Calculations on Hf2Bi intermetallic (P4/nmm, tetragonal) with r2SCAN yield a crystallographic density Dx of 12.60 g/cm3, a formation energy ΔEcp relative to the most competing phases of 97 meV/atom, a cohesive energy per atom of 5.12 eV/atom and a density of states at the Fermi level of 0.79 per eV per atom.
Calculations on RbAuTi2Nb2O10 (P2_1/m, monoclinic) with r2SCAN yield a formation enthalpy of -2.7 eV/atom.
With r2SCAN+U, we obtain for Ni16MoSi7O32 (P-43m, cubic) a site magnetic moment (max.) of 1.70 μ_B, a μ_0M_s of 0.00 T and a FM stabilisation energy against the most favourable competing order of -26.2 meV per magnetic atom.
With r2SCAN, at 300 K with vibrations, we obtain for Cs2Ba3Mo3Re2O20 (I4_1/a, tetragonal) a phonon-corrected volume V at 300 K from the r2SCAN meta-GGA of 18.57 A^3/atom.